DFT results

- sapphire (alumina), Zr-Zn pair (Zr_Al–Zn_Al), charge -1, spin 1/2, about C1 symmetry, nucleus: Zn with 6 O at 1.91 to 2.24 Å, part of the defect, 2.82 Å from the atom with the most spin: DFT-HSE06 (remark: the isotropic part lacks core polarization) ⁶⁷Zn A-tensor principal value closest to zero 0.00 MHz, intermediate-magnitude principal value of the ⁶⁷Zn hyperfine tensor -0.19 MHz, zinc-67 hyperfine interaction along the principal axis of strongest coupling 1.07 MHz